First-principles data

Within PBE, Na2BiSbO4 [C2] is found to have an average distance from Bi to its 4 nearest neighbors of 2.249 Å and an average distance from Sb to its 4 nearest neighbors of 2.121 Å.

CdBiO2Br [P21/m] was studied in PBEsol, where its average distance from Bi to its 4 nearest neighbors equals 2.226 Å.

Within PBEsol, Ni4BiAs3P4 [P1] is found to have an average distance from Bi to its 4 nearest neighbors of 2.549 Å.